DFT results

According to r2SCAN, a Zn atom (bonded to 5 O; 3.03 Å from the defect) at an O vacancy holding one H (charge -1; as H on metal; the missing O was bonded to 3 In and 1 Zn; nearest metals Zn at 1.6 Å, In at 1.9 Å, In at 2.4 Å, In at 2.4 Å and Ga at 3.5 Å) in amorphous InGaZnO4 (remark: such values missed their lab check; a learned potential made the glass; metals trap two of the electrons, and in HSE06 such forms are almost never as stable as charge +1) has a quadrupole coupling C_Q of ⁶⁷Zn of 15.4 MHz and a field-gradient asymmetry η of 0.05. At the HSE06 on r²SCAN geometries level, Ti on In's site at the coherent twin boundary on (111) in InAs (F-43m) (a rotation twin, charge +1) (remark: not checked against measurements) shows a segregation energy (on the site nearest the fault plane, negative if bound, from the side of the polar fault on which the guest's energy is lower) of -0.039 eV. According to scalar-relativistic r²SCAN, the isolated neutral Rh–Ir diatomic system (for the lowest-energy unrestricted determinant found) has an expectation value of S² (1.5 Å apart) of 2.01, an expectation value of S² (1.6 Å apart) of 2.01, an expectation value of S² (1.8 Å apart) of 2.13, an expectation value of S² (2 Å apart) of 6.04 and an expectation value of S² (2.2 Å apart) of 6.05. At the HSE06 on r²SCAN geometries level, an ordered alloy with C on 1 of 16 Si sites in Si (Fd-3m) (neutral Si15C cell of symmetry F-43m, in shear on (111) along [11-2], other stresses relaxed) (remark: on a coarse k-mesh that may miss the band edges) shows a band gap (from the highest filled to the lowest empty level, so zero if the guest adds carriers, at r2SCAN's highest stress) of 0.00 eV. At the rev-vdW-DF2//r²SCAN+rVV10 level, GeCl4 on Si0.5Ge0.5(100)-(2×1):H, one H on every dimer atom (coverage 0.82 per nm², reacted: split into GeCl3 (on Ge) and Cl (on Si), 1 Ge-Cl bond opened) (remark: not checked against measurements; one random arrangement of the alloy; other products may be lower) shows a reactive adsorption energy from the gas (negative if exothermic) of -1.01 eV. At the B2GP-PLYP-D3(BJ)//ωB97X-D3(BJ) level, gaseous Sn(O)H (name: hydridooxotin) (remark: not checked against measurements) shows a vertical ionization energy of 9.52 eV, an adiabatic ionization energy (the cation is rearranged) of 4.53 eV, a vertical electron affinity of 2.45 eV, an adiabatic electron affinity of 2.53 eV and an anion vertical detachment energy of 2.66 eV. According to PBEsol on r²SCAN geometries, a single interstitial Zn atom in a-ZrO2 (q = +2, mean over supercells) (remark: not checked against measurements; a learned potential made the glass) has a barrier to migrate 10 Å from its lowest site of 2.63 eV. At the RPBE level, N at the Σ5 (210)[001] symmetric tilt grain boundary in fcc Cu (1.17 solute atoms per nm²) (remark: the same calculation in r2SCAN missed its lab check) shows a segregation energy from its most stable site in bulk Cu (negative if bound) (most stable site) of -0.61 eV. According to r²SCAN-D4/SMD//B3LYP-D4 with 12 explicit outer waters, the aqueous half-reaction [WO3(OH)]⁻ + 2 H2O + e⁻ ⇌ [WO(OH)5]²⁻ (remark: the method's mean absolute error on like measurements is 0.30 V) has a standard reduction potential vs SHE of -1.41 V. According to r²SCAN+rVV10, substitutional N on the Se site in a freestanding puckered SnSe monolayer (remark: an unsure charge correction; such values missed their lab check) has a transition level above valence band (-1/-2) of 1.54 eV, a transition level below conduction band (-1/-2) of -0.15 eV and a transition level relative to the vacuum level (-1/-2) of -3.12 eV. According to RPBE//r²SCAN+rVV10, the reaction F* + BuSH → SBu* + HF (BuSH = butanethiol) on TiN(111) fully covered by F atoms sitting where the next N layer would be (in-plane cell area 0.93 nm²) (remark: r2SCAN+rVV10 missed its lab check on barriers) has an activation barrier (from the adsorbed state) of 2.01 eV and a transition-state energy (relative to the separated reactants) of 2.29 eV. According to r²SCAN+rVV10, wurtzite Al0.75Sc0.25N doped with 16.7% Ga on the cation sites (+3% biaxially strained (0001) film, disorder represented by a single Al28Sc12Ga8N48 SQS, concerted polarization flip through the flat-layered hexagonal structure) has a volume per cation site (at the transition state) of 21.12 Å³, a c/a ratio (at the transition state) of 1.327 and a calculated band gap (at the transition state) of 2.21 eV.